Calculated properties

compound; system; theory; remark; result
Si-N hydrolysis in Si(NHSiH3)2(OH)-NHSiH3 (SiN cluster model, aqueous, ethylenediamine-assisted); 3 further explicit waters, etchant at 1 mol/L, associative path; ωB97M-V/SMD//B3LYP-D4; "this method missed its lab check; ωB97M-V's Si-N barriers are far below those from measured etch rates"; "gas-phase electronic part of the Gibbs energy barrier at 25 °C -17.4 kJ/mol; continuum solvation part of the Gibbs energy barrier at 25 °C 6.7 kJ/mol; zero-point part of the Gibbs energy barrier at 25 °C 11.0 kJ/mol; thermal enthalpy part of the Gibbs energy barrier at 25 °C -5.4 kJ/mol; entropic (-TΔS) part of the Gibbs energy barrier at 25 °C 68.5 kJ/mol"
gas-phase dissociation WOCl4(SMe2) → WOCl4 + Me2S; -; PBE0-D3(BJ)//ωB97X-D3(BJ); not checked against measurements; bond dissociation energy at 0 K 0.75 eV
wurtzite AlN co-doped with Zn (4.17% of cation sites) and Hf (4.17% of cation sites); stress-free, one quasi-random Al44Zn2Hf2N48 cell; r²SCAN+rVV10; -; longitudinal sound speed along c at open circuit 10.00 km/s
α-cristobalite SiO2(101) with single silanols (one OH per surface Si) at 4.9 per nm²; "reaction O-Hf(NEtMe)(OH)2* + H2O → O-Hf(OH)3* + HNEtMe (co-reactant's ligand exchange; following O-H* + Hf(NEtMe)4 → O-Hf(NEtMe)3* + HNEtMe and then O-Hf(NEtMe)3* + H2O → O-Hf(NEtMe)2(OH)* + HNEtMe and then O-Hf(NEtMe)2(OH)* + H2O → O-Hf(NEtMe)(OH)2* + HNEtMe; the grafted Hf is bonded to one O and one OH of the surface), 1.63 nm² cell"; RPBE//r²SCAN+rVV10; r2SCAN+rVV10 missed its lab check on barriers; "activation barrier (from the adsorbed state) 0.16 eV; transition-state energy (relative to the separated reactants) 0.07 eV; reverse barrier (from the adsorbed products) 0.84 eV; overall barrier (largest rise from any state to a later one, desorption included) 0.16 eV"